Simulation summary

Calculations on octafluorocyclobutane adsorbed on bare anatase TiO2(101) (coverage 0.86 per nm², intact) with r²SCAN+rVV10 yield an E_def(surface) of 0.01 eV, a deformation energy of the adsorbate of 0.02 eV, an interaction term of the adsorption energy, with adsorbate and surface in their deformed geometries of -0.54 eV and a non-local van der Waals contribution to the adsorption energy of -0.29 eV.

Calculations on the aqueous cleavage of the B-O bond of B(OH)2-OSi(OH)3 (a cluster model of borosilicate glass) by acetic acid (3 further explicit waters, etchant at 1 mol/L, associative path) with ωB97M-V/SMD//B3LYP-D4 (remark: this method missed its lab check) yield a Δ‡G at 25 °C (greatest increase from the reactants or any preceding local minimum) of 61.1 kJ mol⁻¹, a log10 k (Eyring, per bond, k in s⁻¹, 25 °C, 1 M etchant) of 2.1 and a log10 k_Eyring (second order, per bond, k in L mol⁻¹ s⁻¹, dilute limit, 25 °C) of 2.1.

Calculations on an isolated neutral Ca–Au atom pair (lowest electronic state found, spin-unrestricted) with scalar-relativistic Hartree-Fock (remark: unlike r2SCAN's) yield a N↑ − N↓ at 0.45 Å separation of 3.

Calculations on Ge_Si at the (4,1) SF on (0001) in SiC (P63mc, hexagonal) (4H polytype, Zhdanov numbers counted towards the Si face, charge 0) with r²SCAN (VASP) yield a relaxation volume far from the fault of 3.0 Å3.

Calculations on the reaction Mo(CO)6 → MoC6O6(NH2)* (in which the surface's Si-N bond parts, with what it took from the surface in brackets) at a full inhibitor layer of pivalic acid (bound by tBuCOOH + NH2* → C5H9O2* + NH3; 3.4 per nm²) on NH2/NH-terminated amorphous Si3N4 (4.3 NH2/nm², 4.3 NH/nm²) (1.16 nm² cell) with HSE06-D3(BJ)//r²SCAN+rVV10 (remark: not checked against measurements; from a constrained structure, not a true saddle; its edge-sharing tetrahedra may be unusually reactive; one patch of a glass that a learned potential made; the slab has a lower form) yield a transition-state level, with the zero of energy at the separated reactants of 4.82 eV, an activation energy from the adsorbed state of 5.22 eV and a transition-state destabilization by the inhibitor (positive if raised), inhibited minus uninhibited surface at their respective best sites of 3.95 eV.

Calculations on a Cl atom (bonded to 3 W of the surface; one of 3 alike) of reacted Si(nPr)Cl3 (split into C3H7Si (on W) and 3 × Cl (on W)) on W(110) (clean surface) (coverage 0.88 per nm²) with r²SCAN ΔSCF on r²SCAN+rVV10 geometries (remark: not checked against measurements; other products may be lower) yield a core-level Cl 2p3/2 binding-energy shift (relative to Cl bonded to Si in gaseous Si(nPr)Cl3, after adding the adsorbate-free surface's work function) of -1.61 eV, an initial-state part of the Cl 2p3/2 shift (relative to Cl bonded to Si in gaseous Si(nPr)Cl3, after adding the adsorbate-free surface's work function) of 1.61 eV and a final-state (screening) part of the Cl 2p3/2 shift (relative to Cl bonded to Si in gaseous Si(nPr)Cl3, after adding the adsorbate-free surface's work function) of -3.22 eV.

Calculations on a C atom (in C2H6N; bonded to 3 H and N; one of 2 alike) of the adsorbed product of the step Hf(NMe2)4 → Hf(NMe2)3* + NMe2* on bare Ge(100), with buckled dimers (p(2×2)) (coverage 0.78 per nm²) with r²SCAN+rVV10 (remark: the product may have lower forms) yield a shortest C–H bond length of 1.09 angstrom, a longest C–H bond length of 1.10 angstrom, a d(C–N) of 1.45 angstrom and a vertical distance above the highest heavy atom of the adsorbate-free surface of 1.5 angstrom.

With HSE06 hybrid DFT, we obtain for the C-C pair (CO–CO) in o-HfO2 (Pca21, orthorhombic) (in its lowest form at each charge) (remark: not checked against measurements) a min eig(Pij), elastic dipole tensor, q = +2, EF − E_VBM = 0 (positive for expansion) of -0.6 eV, an elastic dipole tensor, middle principal component, q = +2, EF at VBM, positive if the defect expands the lattice of 11.9 eV and an elastic dipole tensor, max. principal value (q = +2, EF at VBM, > 0 for expansion) of 25.5 eV.